Simulation summary

- monoclinic ordered La2Pt2Mg0.5Cd0.5 (C2/m): r2SCAN mean distance from Mg to its 4 nearest neighbours 2.752 Å, mean distance from Cd to its 4 nearest neighbours 2.892 Å
- Ca2MgSe3 (Cc): r2SCAN mean distance from Mg to its 4 nearest neighbours 2.594 Å, mean distance from Ca to its 4 nearest neighbours 2.835 Å
- monoclinic ordered Mg0.25Cd0.25Hg0.5S (Pm): r2SCAN mean distance from Mg to its 4 nearest neighbours 2.462 Å, mean distance from Cd to its 4 nearest neighbours 2.536 Å
- Mg2ZnSSeTe (C2): HSE06 mean distance from Mg to its 4 nearest neighbours 2.586 Å, mean distance from Zn to its 4 nearest neighbours 2.545 Å